crystal	symmetry	case	theory	remark	result
monoclinic ZrO$_{2}$	-	Tc atom occupying a Zr lattice site (Tc$_\text{Zr}$), charge +1, spin 1, about C1 symmetry, nucleus: Tc with 7 O at 1.92 to 2.17 Å, part of the defect and with the most spin	DFT-HSE06	not checked against measurements	⁹⁹Tc nuclear quadrupole coupling constant (NQCC), eQV_zz/h -28.0 MHz; EFG asymmetry parameter η 0.55
alpha-quartz SiO2	P3221	Tc on Si's site, charge -1, spin 2, about C2 symmetry, nucleus: Tc with 4 O at 1.93 to 1.97 Å, part of the defect and with the most spin	DD-PBE0 on HSE06 geometries	not checked against measurements	⁹⁹Tc nuclear quadrupole coupling constant (NQCC), eQV_zz/h -60.7 MHz